DFT results

When a shorted metal-ferroelectric-metal structure of Pca2_1 Hf₀.₅Zr₀.₅O₂(001) with N-terminated TiN(111) as top and bottom electrodes (8 cation planes thick, ordered alloy, rock-salt TiN strained to fit the film, abrupt single-domain model, polarization counted from cubic fluorite, with 1/2 O added and 1/2 H added for each outermost cation at its top interface) is calculated with r2SCAN+rVV10 (remark: not checked against measurements; an electrode reconstructed), the up-minus-down polarization difference in n-type SBH, averaged over both electrodes is -1.59 eV, the energy asymmetry between the polar states, E(P_up) − E(P_down) is 0.52 J/m2 and the V_top for equally stable P↑ and P↓ states (first order) is -0.42 V.